Computed values

Within RPBE on rescaled r²SCAN geometries, cleavage through a sheet of Cr on Ru sites in the (0001) plane of Ru (space group P6_3/mmc, no. 194) (3.95 Cr atoms/nm² (1 per 4 primitive surface cells), charge-neutral supercell, cleaved between atomic layers 2.13 Å apart) (remark: not checked against measurements; may be of another magnetic state) is found to have a change in the rigid work of separation per Cr atom (from the pure crystal's) of 0.00 eV, a peak traction (in rigid separation, estimated at r2SCAN's peak opening) of 34.1 GPa and a relative change in the peak traction (from the pure crystal's, estimated at r2SCAN's peak opening) of -2.4 %.